DFT results

Tl12Si5O16 (I-43m) by r²SCAN -> crystal density 7.66 g/cc, energy relative to competing phases 110 meV atom⁻¹, cohesion energy 4.57 eV per atom
Ni7RhAs7Se8S (0 1 -1) (P1), slab: large by RPBE -> adsorption energy of atomic hydrogen at the GGA-RPBE level 0.22 eV, adsorption energy of atomic sulfur at the GGA-RPBE level 0.20 eV, DFT-RPBE ΔΔE_ads(H − S) 0.02 eV